Computed values

| Crystal | Symmetry | Functional | Mean bond length at the Al site for 3-fold coordination [Å] |
|---|---|---|---|
| In2Al2N3As | Cm | r2SCAN | 1.939 |